{"compound": "MoPt2-type WPt2", "system": "-2.25% strain applied along the [100] axis", "method": "EAM (force field)", "strain energy [meV/atom]": 4.534, "tension-positive uniaxial stress [GPa]": -4.292}
{"compound": "ZrNbMo4", "space_group": "P-3m1", "method": "DFT-PBEsol", "cell volume per atom [A^3/atom]": 16.4}
{"compound": "SrMgCdH6", "space_group": "P312", "method": "DFT (r2SCAN)", "heat of formation [eV/atom]": -0.20}
{"compound": "Ba2CuAgO8", "space_group": "P1", "method": "DFT (LDA)", "heat of formation [eV/atom]": -1.40}
{"compound": "cubic double perovskite Sr2AlNbO6", "system": "+2% (111) biaxial strain", "method": "PET-OMAD-S (machine-learned potential)", "cell volume per atom [A^3/atom]": 12.1}
{"compound": "CaBiAsO6", "space_group": "P312", "method": "MACE-MPA-0 (machine-learned potential)", "remark": "without LO-TO splitting", "highest optical phonon frequency at Γ [cm-1]": 611}
{"compound": "ordered Ti0.5Zr0.5B", "space_group": "Amm2", "system": "at the lattice parameters of TiTaB2", "method": "DFT-PBEsol", "electron-phonon coupling parameter": 0.367, "electron mean free path (EMFP) at 300 K [nm]": 5.193}
{"compound": "CaNi2InZn2", "space_group": "P-3m1", "system": "at the lattice parameters of CaNi2AgZn2", "method": "DFT (LDA)", "N(E) within ~0.2 eV of E_F [states/eV per atom]": 0.411}